Crystal & Case & Method & Remark & Result \\
\hline
monoclinic Ga$_2$O$_3$ & Mg$_{Ga}$-Si$_{Ga}$, charge 0, on the Ga site with 6 O at 1.94 to 2.07 Å and the Ga site with 4 O at 1.84 to 1.87 Å, atom: O with 1 Si at 1.63 Å, 1 Ga at 1.87 Å and 1 Mg at 2.09 Å, 1.6 Å from the defect & r2SCAN & - & ground-state Bader charge of O -1.52 e; change in O Bader charge relative to the perfect crystal -0.22 e \\
Y atom inserted into amorphous Ru$_{46}$W$_{28}$N$_{26}$ & relaxed from the largest voids, mean over sites & RPBE on r2SCAN geometries & the same calculation in r2SCAN missed its lab check; a learned potential made the glass; the glass settled further at some sites; an estimate, as the glass settled further at some sites; single hops understate the barrier to diffusion & solution energy at the transition state of the lowest-barrier hop (bulk Y reference) -0.12 eV \\
an extra W atom in amorphous Ti37Al27C36 & relaxed from the largest voids, mean over sites & r2SCAN & this method missed its lab check; a learned potential made the glass; an estimate, as the glass settled further at some sites; other atoms move most in some hops; single hops understate the barrier to diffusion & solution energy at the transition state of the lowest-barrier hop (bulk W reference) 2.35 eV \\
β-Si3N4(0001) with 6.0 NH2 and 6.0 NH per nm² & reaction N-H* + N-Si(NH2)3* → (N)2Si(NH2)2* + NH3 (condensation; following N-H* + SiCl4 → N-SiCl3* + HCl and then N-SiCl3* + NH3 → N-SiCl2(NH2)* + HCl and then N-SiCl2(NH2)* + NH3 → N-SiCl(NH2)2* + HCl and then N-SiCl(NH2)2* + NH3 → N-Si(NH2)3* + HCl; the grafted Si is bonded to one NH of the surface), 1.50 nm² cell & transition-state theory on HSE06-D3(BJ)//r2SCAN+rVV10 & not checked against measurements; a higher saddle may lie on the way & decadic logarithm of the unimolecular rate constant in s⁻¹ for barrier crossing at 100 °C -16.3; decadic logarithm of the unimolecular rate constant in s⁻¹ for barrier crossing at 200 °C -10.4; decadic logarithm of the unimolecular rate constant in s⁻¹ for barrier crossing at 300 °C -6.6; decadic logarithm of the unimolecular rate constant in s⁻¹ for barrier crossing at 400 °C -3.9 \\
the gas-phase abstraction SiCl(CH3)3 + F → SiCl(CH2)(CH3)2 + HF & - & ωB97X-D3(BJ) & - & molar reaction entropy Δ$_r$S at T = 298 K and p = 1 bar 33.0 J/(mol K); ΔZPVE from reactants to products -11.4 kJ mol⁻¹ \\
an O vacancy with added H near the interface of amorphous Al2O3 on β-Ga2O3(-201) & 1.4 Å into the amorphous Al2O3 from interface 1 & HSE06 & one site in one model; the passivant doesn't stay bonded at the defect; its depth differs with its charge & total spin magnetization in charge state +3 0.00 μ_B; shortest interatomic distance from the H atom to a bonded neighbour, O, charge state +3 0.969 Å; intrinsic atomic orbital (IAO) partial charge of H in charge state +3 0.40 e \\
aqueous cleavage of the Ga-N bond of Ga(OH)F(H$_2$O)-NHGa(OH)$_2$(H$_2$O) (a cluster model of GaN) by H$_2$O$_2$ (keeping its O-O bond) & 3 further explicit waters, etchant at 1 mol/L, a path on which the metal first binds the new group & LC-ωPBE-D3(BJ)/SMD//B3LYP-D4 & this method missed its lab check; the metal has fewer neighbors than in many solids, so may react far more easily than its film; the metal may hold too few waters; ωB97M-V's barriers on metals are below measured ones; forms with a further bridge, which can be much lower, were left out & ΔG‡(25 °C, largest rise from reactants or any earlier minimum) 77.0 kJ mol⁻¹; decadic logarithm of the Eyring–Polanyi rate per bond in s⁻¹ at 25 °C with etchant at 1 mol dm⁻³ -0.7 \\
ZnSe & In$_{Zn}$-Li$_{Zn}$, charge 0 & r2SCAN & - & Zn Bader charge averaged over 2 atoms located 5.2 Å from the center of the defect 0.80 e; Zn Bader charge averaged over 2 atoms located 5.3 Å from the center of the defect 0.80 e; Bader partial charge q on one zinc atom lying 5.9 Å from the defect center 0.80 e; Bader partial charge q on one zinc atom lying 6.1 Å from the defect center 0.80 e \\